Compound & Space group & Case & expt. & Theory & Remark & Result \\
\hline
cubic tungsten mononitride (WN) & Pm3̄m & (100) surface plane & - & r2SCAN & on the WN2 side of (100), with the saddle 0.48 eV below the gas & r²SCAN barrier height Eb for dissociative chemisorption of gaseous H₂O 0.00 eV \\
cubic RhIrP & Fm3̄m & (110) surface plane & - & r2SCAN & - & surface energy 1.97 J/m² \\
tetragonal Zr₄N₅H & I4 & (100) surface plane & - & r2SCAN & - & surface energy 1.68 J/m² \\
tetragonal Cs₄Mg₃H₁₀ & I4/mmm & - & - & r²SCAN+rVV10 & - & average surface energy of the equilibrium crystal shape 0.27 J/m²; fraction of the Wulff shape covered by the predominant {hkl} family 53 %; flatness of the Wulff polyhedron 2.13; elongation of the crystal's equilibrium form 1; ECS sphericity 0.80; ΔEf (5 nm particle) -0.295 eV per atom \\
langbeinite (sulfate of potash magnesia) & - & - & - & HSE06 & - & calculated smallest valence-to-conduction band separation at the same k-point 7.71 eV \\
rhombohedral ZnBeTe₂ & R3m & - & - & HSE06 with spin-orbit coupling & - & ΔEg (smallest vertical gap minus band gap, HSE06 with SOC) 0.44 eV; spin–orbit lowering of the HSE06 gap Eg 0.32 eV \\
tetragonal ordered RhIn₀.₅Al₀.₅ & P4/mmm & (110) surface plane & - & r2SCAN & - & workfunction 4.60 eV \\
Cd3Zn4Al4Se12 & P1 & - & - & HSE06 & - & calculated Eg 2.74 eV \\
monoclinic holmium pyrogermanate (Ho₂Ge₂O₇) & C2/m & - & - & r2SCAN & - & ΔEf -2.86 eV per atom \\
B2 MgAg & Pm-3m & (111) surface & - & r2SCAN & - & surface energy 1.08 J/m² \\
tetragonal Ce₃SiN₄ & I4/mcm & - & - & r2SCAN & - & volume 14.9 Å3/atom \\
BaMgO2 & P3121 & - & - & r²SCAN+rVV10 & - & ΔEf -2.86 eV per atom \\
rhombohedral ScSbO₃ & R3̄ & - & - & r²SCAN+rVV10 & - & bulk elastic modulus 40 GPa \\
triclinic CsCa₂La₂BiFe₂TiO₁₂ & P1̄ & - & - & r2SCAN & - & calculated smallest valence-to-conduction band separation at the same k-point 1.48 eV \\
orthorhombic KLiSn₂O₂F₆ & Pnma & - & - & HSE06 & - & net magnetization 0.00 μB per atom \\
orthorhombic Cu(O₂)₂ & Pnnm & (111) surface plane & - & r²SCAN+U+rVV10 & - & surface energy 0.56 J/m² \\
rhombohedral Rb₂Ba₂Ca₃H₁₂ & R3̄ & (112̄0) surface plane & - & r2SCAN & - & surface energy 0.46 J/m² \\
orthorhombic silicon carbide (SiC) & Pbca & - & SiC (4H, P63mc): hole mass 1 m_e (density-of-states) & r²SCAN, averaged at 300 K, over all directions & - & average effective mass of holes 0.82 mₑ \\
tetragonal Ru₃Pt₂ & P4/nmm & - & - & r2SCAN & - & volumetric mass density 16.19 g cm⁻³; decomposition energy ΔEd (compound minus competing phases) 5 meV per atom; energy of cohesion 6.07 eV per atom; electronic density of states at the Fermi level N(EF) 0.78 per eV per atom \\
GePBr & Pnma & Ge on P's site & - & the study of a defect (r²SCAN+rVV10, along one configuration coordinate) & - & full width at half maximum of the defect emission at 300 K 0.41 eV; defect Huang-Rhys factor S 29.2 \\
orthorhombic NaAgPdCl₄ & Pcca & - & - & G0W0 with spin-orbit coupling & - & calculated Eg 2.88 eV \\
hexagonal CsNb₂AsSe₂ & P6̄m2 & - & - & r²SCAN+rVV10 & - & volume 22.2 Å3/atom \\
monoclinic Ta₄V₂Re₄O₂₉ & C2 & - & - & r²SCAN+rVV10 & - & net magnetization 0.00 μB per atom \\
Sr2SnSiN4 & P21 & - & - & HSEsol & - & ΔEf -0.85 eV per atom \\